DFT results

Compound; Symmetry; Case; Theory; Remark; Mean electron mass [m_e]
tetragonal AlNbO4 (aluminum orthoniobate); P-4m2; in the ScNbO4 lattice; DFT (r2SCAN); doubtful; 0.71
triclinic Sn3Ge3Si6N16; P1; -2.25% (010) biaxial strain, out-of-plane dimension fixed; DFT (PBEsol); -; 0.36